DFT results

DFT (PBEsol) predicts that tetragonal BaRuPF (#129) has a volume per atom of 19.1 Å3/atom.
MACE-MPA-0 (machine-learned potential) gives Ti4W4Co4Ni3Pt (Immm) a formation energy from the elements of -0.17 eV per atom.
HSE06 hybrid DFT gives a neutral Si vacancy in hexagonal Zr3C2Si (#194) (36 atoms per supercell, pure elements as reference) (remark: doubtful: it includes the strain energy of another functional's geometry) an E_form of 2.05 eV.
r2SCAN meta-GGA gives Se substituting for Te (3-fold site) in rhombohedral Sb4Te3 (#166) (8.33% Se doping) an a of 4.298 Å, a lattice parameter c of 43.44 Å, an average distance from the dopant site to its 3 nearest neighbors of 2.822 Å and a volume change per atom of -0.735 %.
HSEsol gives tetragonal SrRhSn (#129) a computed bandgap of 0.00 eV.
r2SCAN+rVV10 gives tetragonal Ag5ZnSb (#123) an average DOS within approximately ±0.4 eV of the Fermi level of 0.332 states/eV per atom.
PET-OMat-S (machine-learned potential) gives orthorhombic Cr2Pd6Ni (#69) (remark: not the ground state) a lowest optical phonon frequency at Γ (imaginary shown as negative) of 108.6 1/cm.
r2SCAN meta-GGA predicts that a neutral Te vacancy (next to 3 Hg and 1 Zn) in HgZnSeTe (Pm) (24-atom cell) has an avg. 1NN radial relaxation around the defect (+ outward, − inward) of -0.150 Å and a largest displacement magnitude among host-lattice atoms of 0.840 Å.
r2SCAN+rVV10 gives Cl substituting for Br (next to 1 Ca and 2 Pb) in a sheet of Ca2PbBr6 (1 out of 18) an E_vac − E_CBM of 3.36 eV.
HSE06+D3(BJ) predicts that trigonal Hf2NbSe2Te4 (#156) has an average DOS within approximately ±0.4 eV of the Fermi level of 0.286 states/eV per atom.
HSE06 hybrid DFT predicts that Al substituting for In (site 3 of 3) in In3Ga3P2Sb4 (Cm) (1 in 9) has an average DOS within approximately ±0.4 eV of the Fermi level of 0.042 states/eV per atom.
EV93 gives tetragonal Rh3Cu (#139) an average DOS within approximately ±0.2 eV of the Fermi level of 1.545 states/eV per atom.